Formula  Case  Method  Remark  Result
reaction Al(iPr-amd)Cl* → AlCl* + iPr-amd* on Al/Cu-terminated η2-CuAl(001) (axes b < c < a)  iPr-amd: N,N'-diisopropylacetamidinate  optB88-vdW//rev-vdW-DF2  this method puts whole depositions too far uphill  reaction energy for separately adsorbed reactants and products 0.42 eV
the reaction SiI3CH3* → CH3* + SiI3* on Si/Ti-terminated Ti5Si3(0001)  -  RPBE//rev-vdW-DF2  not checked against measurements; the program warned about an electronic state  reaction energy for separately adsorbed reactants and products -2.01 eV
reaction Hf(CH3)2(Cp)* → Hf(CH3)2* + (Cp)* on Hf/N-terminated HfN(100)  -  rev-vdW-DF2  this method puts whole depositions too far uphill  reaction energy for separately adsorbed reactants and products 0.58 eV
the reaction SiH* → H* + Si* on Si-terminated Mo3Si(110) precovered with 14.8 Si per nm²  1.35 nm² cell  optB88-vdW//rev-vdW-DF2  not checked against measurements; an adsorbed state may be short-lived; the surface itself rearranges; the layer has a lower arrangement that the search missed  reaction energy for separately adsorbed reactants and products -0.39 eV
reaction Rh(C2H4)(Cp)* → Rh(C2H4)* + (Cp)* on Rh(100)  -  RPBE//rev-vdW-DF2  this method puts whole depositions too far uphill; a bond is so stretched that an adsorbate may be little more than its pieces; a pose with a barely broken bond is lower  reaction energy for separately adsorbed reactants and products -0.73 eV
CH3N(CH2)CH3(ads) → CH3N(CH2)CH2(ads) + H(ads) on Al-terminated NiAl(100)  -  RPBE//rev-vdW-DF2  not checked against measurements  reaction energy for separately adsorbed reactants and products -0.51 eV
reaction CCCC* → 2 C2* on Sc/Si-terminated ScSi(010) (axes c < a < b)  -  rev-vdW-DF2  not checked against measurements  reaction energy for separately adsorbed reactants and products -0.38 eV
reaction Al(CH3CH(CH2)CH3)3* + Ni(tmeda)Cl2* → Al(CH3CH(CH2)CH3)3Cl* + Ni(tmeda)Cl* on Al-terminated Ni2Al3(10-11)  tmeda: tetramethylethylenediamine  rev-vdW-DF2  this method puts whole depositions too far uphill  reaction energy for separately adsorbed reactants and products -0.42 eV
the reaction CH3CHO* → CH3CO* + H* on Al/Ru-terminated RuAl(110)  -  rev-vdW-DF2  not checked against measurements  reaction energy for separately adsorbed reactants and products -0.60 eV
HCOOH* → CHOH* + O* on Mo(321) already carrying 2.7 × 10¹⁴ CH2CHCH2/cm²  simulation cell of 1.11 nm² in the surface plane  r2SCAN+rVV10//rev-vdW-DF2  not checked against measurements  reaction energy for separately adsorbed reactants and products -0.98 eV
the reaction Si3H8* + Cl* → SiH3SiH2SiH2* + HCl* on Co/Si-terminated CoSi(100) precovered with 8.5 Cl per nm²  1.17 nm² cell  optB88-vdW//rev-vdW-DF2  not checked against measurements; the surface itself rearranges; it may split as it lands; the layer rearranges into a higher form than its reference, and a lower one may exist  reaction energy for separately adsorbed reactants and products 0.42 eV
otherwise H-covered Si(110)  reaction SnH3* + H* → SnH2* + H2(g) (elimination from an adsorbed fragment; the group's H leaves with the other site's H) at two bonded surface atoms (Si-SnH3 and Si-H), 1.25 nm² cell  r2SCAN+rVV10  not checked against measurements; the path's product lies well above the lowest  reaction energy to the separated products 1.98 eV; reaction energy with the products still adsorbed 1.87 eV; desorption energy of the gas-phase product 0.11 eV